First-principles data

With r2SCAN+rVV10, we obtain for a free-standing (011) film of 8 cation layers cut from polar orthorhombic (Pca21) Hf0.5Zr0.5O2 (polar axis c, Hf and Zr in alternate planes, 1×2 cell, with 1 × (OH⁻ added on the positive face and H⁺ added on the negative face) per 75 Å² cell) (remark: not checked against measurements) an ECoN in cation layer 1 (numbered from the positive face of the polarization) of 5.7, an ECoN in cation layer 2 (numbered from the positive face of the polarization) of 6.6, an ECoN in cation layer 3 (numbered from the positive face of the polarization) of 6.3, an ECoN in cation layer 4 (numbered from the positive face of the polarization) of 6.6, an ECoN in cation layer 5 (numbered from the positive face of the polarization) of 6.5 and an ECoN in cation layer 6 (numbered from the positive face of the polarization) of 6.4.
With r2SCAN+rVV10, we obtain for an antipolar Pbca ZrO2 (100) slab in vacuum (6 cation layers) (indexing cell 10.1 Å × 5.3 Å × 5.1 Å, HCl uptake of 1 per 27 Å² per side) (remark: not checked against measurements) an effective coordination number (ECoN) of cation layer 1, counted from the surface (average of the two surfaces) of 6.3, an effective coordination number (ECoN) of cation layer 2, counted from the surface (average of the two surfaces) of 6.8 and an effective coordination number (ECoN) of cation layer 3, counted from the surface (average of the two surfaces) of 6.85.
Calculations on a slab model of the orthorhombic Pca21 HfO2 (111) surface (free-standing, 5 cation layers) (top and bottom surfaces each with 1 adsorbed H2O per 45 Å² cell, polar direction c) with r2SCAN+rVV10 (remark: not checked against measurements) yield an ECoN in cation layer 1 (numbered from the positive face of the polarization) of 5.9, an ECoN in cation layer 2 (numbered from the positive face of the polarization) of 6.7, an ECoN in cation layer 3 (numbered from the positive face of the polarization) of 6.6, an ECoN in cation layer 4 (numbered from the positive face of the polarization) of 6.5 and an ECoN in cation layer 5 (numbered from the positive face of the polarization) of 6.0.